Simulation summary

| Formula | Case | Theory | Remark | Shortest bond length Si-Si [Å] | Longest bond length Si-Si [Å] | Bond length Si-C (to the adsorbate) [Å] |
|---|---|---|---|---|---|---|
| bare Si(100) slab with p(2×2) dimer buckling | surface Si atom (bonded to 3 Si, and to C of the adsorbate; 0.3 Å below the adsorbate-free surface's top heavy atom) beside intact adsorbed CoCp(CO)2, surface coverage 0.85 nm⁻² | r²SCAN+rVV10 | partly dissociated, with a bond stretched by over 18% | 2.36 | 2.37 | 1.91 |